DFT results

NaIn2UBr6 in R3 was studied in r2SCAN+U, where its ⟨V_Bader⟩(Na) equals 9.9 Å3, its ⟨V_Bader⟩(In) equals 35.3 Å3, its ⟨V_Bader⟩(U) equals 22.9 Å3 and its ⟨V_Bader⟩(Br) equals 42.8 Å3.
Within r2SCAN+rVV10, SrAu2Te2 in P-3m1 is found to have a real dielectric function ε_1(633 nm) of 12 and an Im(ε) at 633 nm of 6.6.
Cu2PdTe4 in Imma was studied in r2SCAN meta-GGA, where its Fermi-level density of states g(E_F) in the presence of SOC equals 0.57 per eV per atom.
YFe6Ga6 in Immm was studied in r2SCAN meta-GGA, where its Y magnetic moment equals -0.16 μ_B.
Within r2SCAN meta-GGA, LiHgNpO5 in C2/c is found to have a ⟨V_Bader⟩(Li) of 3.3 Å3, a ⟨V_Bader⟩(Hg) of 23.2 Å3, a ⟨V_Bader⟩(Np) of 13.3 Å3 and a ⟨V_Bader⟩(O) of 15.8 Å3.
Ti4CuZnN2 in P-6m2 was studied in r2SCAN meta-GGA, where its zz component of the Cu electric-field-gradient tensor in its principal axis system equals -7.44 ×10²¹ V/m², its η_Q(Cu) equals 0.00, its absolute value of the nuclear quadrupole coupling constant of copper equals 39.6 MHz, its maximum copper nuclear quadrupole resonance (NQR) frequency equals 19.8 MHz, its zz component of the Zn electric-field-gradient tensor in its principal axis system equals -9.83 ×10²¹ V/m² and its η_Q(Zn) equals 0.00.
Within r2SCAN meta-GGA, La4B4Cl5 in C2/m is found to have an average partial charge on lanthanum by Bader partitioning of 1.76 e, an average partial charge on boron by Bader partitioning of -0.75 e and an average partial charge on chlorine by Bader partitioning of -0.81 e.
Within r2SCAN shifted to the HSE06 gap, Gd4O4(BO3)Cl in P2_1/c is found to have a direct absorption onset at α = 1 μm⁻¹ of 6.40 eV, a computed absorption onset relative to the band gap of 0.26 eV, a direct absorption onset at α = 10 μm⁻¹ of 6.70 eV, an absorption coefficient at 589 nm from direct transitions of 0.00 per μm and a photovoltaic efficiency limit of a 0.5 μm film from direct optical transitions of 0.0 %.
η-carbide-type Ti4Ni2O was studied in r2SCAN meta-GGA, where its ⟨V_Bader⟩(Ti) equals 11.0 Å3, its ⟨V_Bader⟩(Ni) equals 17.9 Å3 and its ⟨V_Bader⟩(O) equals 9.8 Å3.
Within r2SCAN meta-GGA, Sr3Pt7Zn2 in R-3m is found to have a volume-normalised absorption cross-section of a small spherical particle in water over 400–700 nm of 18 μm²/μm³ and a volume-normalised absorption cross-section of a small spherical particle in water over 700–1350 nm of 4.7 μm²/μm³.
Na3TiV2Te6 in C2/m was studied in r2SCAN+rVV10, where its closest V–Te contact distance equals 2.76 Å, its closest Ti–Te contact distance equals 2.78 Å and its closest Na–Te contact distance equals 3.14 Å.
GdPt2Ge2 in P4/nmm was studied in r2SCAN meta-GGA, where its average partial charge on gadolinium by Bader partitioning equals 1.71 e, its average partial charge on platinum by Bader partitioning equals -1.17 e and its average partial charge on germanium by Bader partitioning equals 0.31 e.
La8AuGa2 in C2/m was studied in r2SCAN meta-GGA, where its plasma energy equals 2.12 eV, its v_F,rms equals 2.50 ×10⁵ m/s, its resistivity–mean free path product (ρλ) equals 29.4 ×10⁻¹⁶ Ω m², its smallest intraband plasma frequency equals 1.72 eV, its largest principal plasma frequency equals 2.32 eV and its resistivity × MFP along the best axis equals 25.6 ×10⁻¹⁶ Ω m².
Within HSE06 hybrid DFT, Tl3NpO6 in Fm-3m is found to have a computed minimum vertical gap between the valence and conduction bands of 1.66 eV, a computed E_g (with SOC) of 1.39 eV and a computed SOC-corrected minimum direct gap of 1.39 eV.
Within r2SCAN meta-GGA, ordered Sr0.5Ca0.5Zn in P4/mmm is found to have an average partial charge on strontium by Bader partitioning of 1.21 e, an average partial charge on calcium by Bader partitioning of 1.30 e and an average partial charge on zinc by Bader partitioning of -1.26 e.
Within r2SCAN meta-GGA, Sc5Ga3 in C2/m is found to have a total magnetic moment per atom of 0.04 μB per atom.